According to PBEsol, Ti2C [Fd-3m] (+1% biaxial strain in the (001) plane) has a volume per atom of 13.1 Å³ per atom. According to PBEsol, HfGeN2 [P4/mmm, tetragonal] has a volume per atom of 11.6 Å³ per atom.